First-principles data

| crystal | space group | theory | N K-edge linear dichroism [Mb] | E_CBM − E_peak for the first N K-edge XANES peak (BSE) [eV] |
|---|---|---|---|---|
| MgHfN2 | I41/amd | BSE on r2SCAN | 0.67 | -1.1 |
| wurtzite-derived Zn₃WN₄ | - | BSE on r2SCAN | 1.38 | 1.0 |